Computed values

crystal, symmetry, system, functional, result
H₅NCl₂, Imm2, -, HSE06+D3, "computed direct gap E_g,dir 6.832 eV"
ZnAc₂O₄, I4/mmm, -, r2SCAN, computed band gap E_g 1.3 eV
Co₂Ni₂GeSi, P4mm, same cell size and shape as Pt₂Ni₂GeSi, PBEsol, single-crystal elastic constant C13 70.13 GPa; single-crystal elastic constant C33 203.8 GPa; single-crystal elastic constant C44 34.11 GPa; largest on-site spin moment 0.899 Bohr magnetons; polycrystalline Poisson's ratio ν (Hill average) 0.324; aggregate compressional wave velocity V_P 4.576 km s⁻¹
Rh₃Co, P6₃/mmc, -, PBEsol, spin polarization P close to the Fermi level 6.95 %; largest on-site spin moment 1.913 Bohr magnetons
elpasolite Cs₂KGaF₆, -, -, r2SCAN, "computed direct gap E_g,dir 7.310 eV"
SrIr₂P₂, I4/mmm, [110] axis strained uniaxially by +3%, r2SCAN, density of states within about 0.2 eV of the Fermi energy 0.400 states/eV per atom; energy difference ΔE with respect to the unstrained lattice 13.48 meV atom⁻¹; longitudinal stress in uniaxial tension (+) or compression (−) 7.322 GPa
TiAl₃Cu₁₂, Fmm2, -, PBEsol, mean atomic volume 12 A^3/atom
PdGaF6, C2/m, -, rev-vdW-DF2, ΔH_f -1.9 eV per atom